compound  functional  remark  result
gas-phase reaction [SrI2]2 → 2 SrI2  ωB97M(2)//PBE0-D3(BJ)  not checked against measurements  dissociation enthalpy at 298 K 214.8 kJ/mol
gas-phase reaction Ta2Cl10 → 2 TaCl5  ωB97M(2)//PBE0-D3(BJ)  not checked against measurements  dissociation enthalpy at 298 K 74.7 kJ/mol
gas-phase reaction [Nb(OMe)5]2 → 2 Nb(OMe)5  ωB97M-V//PBE0-D3(BJ)  not checked against measurements  dissociation enthalpy at 298 K 147.2 kJ/mol; Gibbs energy of reaction at 298 K and 1 bar 75 kJ/mol; Gibbs energy of reaction at 500 K and 1 bar 27 kJ/mol; Gibbs energy of reaction at 700 K and 1 bar -19 kJ/mol
the gas-phase reaction [Ge(OEt)2]2 → 2 Ge(OEt)2  ωB97M(2)//PBE0-D3(BJ)  not checked against measurements  dissociation enthalpy at 298 K 106.1 kJ/mol